When a vacuum-separated ZrO2 (100) slab containing 8 cation planes and constructed from the tetragonal structure (space group P42/nmc) (indexed on a 3.6 × 3.6 × 5.2 Å cell, with 1 × (O added as a peroxide) on each face per 37 Å² cell) is calculated with HSE06 on r2SCAN+rVV10 geometries (remark: not checked against measurements; it may have no barrier to the lower form; rough, as the bare film leaves this phase; only metastable), the adsorption energy per O atom as peroxide, relative to the bare film and O2 (negative if favorable) is 1.008 eV.
When a free-standing (001) film of 6 cation layers cut from polar orthorhombic (Pca21) HfO2 (polar axis c, with 1 × (O replaced by 2 F) on each face per 26 Å² cell, faces named by its polarization as cut) is calculated with HSE06 on r2SCAN+rVV10 geometries (remark: not checked against measurements; the film left that phase as it relaxed, and what it became depends on the search; rough, as the bare film leaves this phase), the E_sub per substitution of 2 F for one O on the pristine slab, using HF and producing H2O (negative when energetically favoured) is -2.336 eV.
When a free-standing (101) slab of polar orthorhombic (Pca21) Hf0.5Zr0.5O2 with 8 cation layers (polar axis c, Hf and Zr in alternate planes, at -3% biaxial strain, with 1 × (OH⁻ added on the positive face and H⁺ added on the negative face) per 35 Å² cell) is calculated with PBEsol on r2SCAN+rVV10 geometries (remark: not checked against measurements; rough, as the bare film leaves this phase), the ΔE_rxn per pair of charges added to the faces (clean-slab reference, H2O consumed, exothermic if negative) is -2.928 eV.
When a substrate-free film of 3 cation layers cut parallel to (0001) from a wurtzite-type ZnO crystal (P63mc) (2×2 cell, with 1 × (O²⁻ added on the positive face and O²⁻ taken off on the negative face) per 36 Å² cell) is calculated with r2SCAN+rVV10 (remark: not checked against measurements; rough, as the bare film leaves this phase), the per-pair energy of adding charges to the surfaces of the bare film (negative means energetically favourable) is 2.598 eV.